First-principles data

Q: What does vdW-DF-C09 give for Al substituting for B in LaCoBN [P4/nmm] (1 in 8) (remark: doubtful: it includes the strain energy of another functional's geometry)?
A: The substitution energy is 1.41 eV.

Task: estimate the PET-OMat-S (machine-learned potential) result for a substitutional tin impurity at the indium site (site 5 of 5) in In5GaAs3Sb3 [Pmm2, orthorhombic] (on 1 of 10 sublattice sites).
Answer: substitution energy 0.43 eV

Task: estimate the PET-MAD-S 1.6 (machine-learned potential) result for In substituting for Mg (site 2 of 3) in Mg7Sb [P-6m2] (1 in 42).
Answer: substitution energy -0.26 eV

Q: What does PBEsol give for P substituting for S in HfS2 [I41/amd] (1 in 16) (remark: doubtful)?
A: The substitution energy is 2.69 eV.

Task: estimate the GAM result for a substitutional niobium impurity at the tungsten site in triclinic CuWO4 (on 1 of 4 sublattice sites) (remark: not the ground state; doubtful: it includes the strain energy of another functional's geometry).
Answer: substitution energy -0.29 eV

Task: estimate the r2SCAN result for a substitutional antimony impurity at the germanium site (site 1 of 3) in SrGe2O5 [P-1, triclinic] (on 1 of 8 sublattice sites) (remark: doubtful).
Answer: substitution energy 2.07 eV

Q: What does PET-MAD-S 1.6 (machine-learned potential) give for S substituting for Te in rock-salt SnTe [Fm-3m] (1 in 16)?
A: The substitution energy is -0.21 eV.

Q: What does rev-vdW-DF2 give for a substitutional lutetium impurity at the scandium site in ScAgZrSe4 [Imma, orthorhombic] (on 1 of 4 sublattice sites) (remark: doubtful: it includes the strain energy of another functional's geometry)?
A: The substitution energy is -0.15 eV.